Simulation summary

PtGe2O4 in P2_1/c, monoclinic by rev-vdW-DF2 (remark: doubtful: the gap is so narrow that the bands may be inverted) → electron effective mass 0.43 mₑ
Sb4TeSe3Cl4 in P3m1, trigonal, -1.6% biaxial strain in the (0001) plane by BEEF-vdW → electron effective mass 0.27 mₑ